Simulation summary

biaxially strained H-covered Si(001)-(2×1), ε = −3.0%, reaction Ge2H6(g) + H* → GeH3* + GeH4(g) (exchange with a surface group; the two bonds swap partners) at a surface Si atom, 2.22 nm² cell / r2SCAN+rVV10 (remark: not checked against measurements) / pre-reaction adsorption energy, negative when bound: -0.30 eV / reaction energy after desorption of the gaseous product, relative to the separated reactants: -0.14 eV / reaction energy ΔE, separated reactants → adsorbed products (before desorption): -0.32 eV / E_des of the gaseous product: 0.18 eV
bare Si(001)-2×1 surface, reaction BH3(g) → BH2* + H* (dissociative adsorption; BH2 goes to the Sn atom and H to the Si atom) at the two atoms of one dimer (bare Si and bare Sn), 2.36 nm² cell / RPBE//r2SCAN+rVV10 (remark: not checked against measurements) / pre-reaction adsorption energy, negative when bound: -1.16 eV / overall reaction energy, from the separated reactants to the product: -1.08 eV
α-cristobalite SiO₂(101) surface with 4.9 single silanol groups/nm², reaction O-H* + GeCl4 → O-GeCl3* + HCl (first ligand exchange), 1.63 nm² cell / HSE06-D3(BJ)//r2SCAN+rVV10 with a ωB97M-V cluster correction (remark: not checked against measurements) / reactant E_ad (negative for exothermic adsorption): -0.50 eV / ΔE from infinitely separated reactants to infinitely separated products: -0.14 eV / ΔE (separated reactants → adsorbed products, before desorption): -0.56 eV / desorption energy E_des of the gaseous product: 0.42 eV
(0001) surface of β-Si₃N₄ terminated by NH₂ (6.0 nm⁻²) and NH (6.0 nm⁻²), etch step (*N)2(*NH)Si(OH) + HCl(g) → (*N)2SiCl(OH)···*NH2 (HCl adding across the Si-N back bond (to *NH)), 1.50 nm² cell / HSE06-D3(BJ)//r2SCAN+rVV10 with a CCSD(T) cluster correction (remark: not checked against measurements) / initial-state adsorption energy E_ad (negative for binding): -0.47 eV